Computed values

1. tetragonal KMgAs in P4/nmm, tetragonal: revTPSS volume per atom 27 Å3/atom
2. cubic PdRuGe in F4̄3m, cubic: r2SCAN heat of formation -0.2 eV atom⁻¹
3. cubic InAl₃Sb₄ in P4̄3m, cubic: PBEsol lowest ω_opt(Γ) (< 0 if imaginary) 46.35 cm^-1, average lattice thermal conductivity at 300 K 16.63 W/mK, direction-averaged lattice contribution to the thermal conductivity at 300 K with every element isotopically pure 16.79 W/mK
4. trigonal cadmium metaarsenate in P3̄1m, trigonal, under 3 GPa pressure: HSE06 theoretical bandgap energy 3.9 eV
5. A15 Mo3Si in Pm-3n: PBEsol length of lattice vector a 4.865 Å, volumetric mass density 9.110 g/cm3, mean nearest-neighbor separation 2.504 Å, average bond length from Si to its 12 closest atoms 2.720 Å [measured: a = 4.888 Å (A15), density 8.9 g/cm³ (A15)]
6. KLiTe in P4/nmm: PBEsol VRH shear modulus G 12.69 GPa, polycrystalline Young's modulus (Hill) 31.81 GPa, C11 43.17 GPa, C12 8.52 GPa, C13 14.65 GPa
7. D022 TaAl3 in I4/mmm: WC density of states N(E) averaged over approximately EF ± 0.2 eV 0.155 states/eV per atom, avg. Fermi velocity vF 3.490 10⁵ m/s
8. WMoCSi in Pmm2: LDA density of states N(E) averaged over approximately EF ± 0.2 eV 0.450 states/eV per atom, avg. Fermi velocity vF 4.070 10⁵ m/s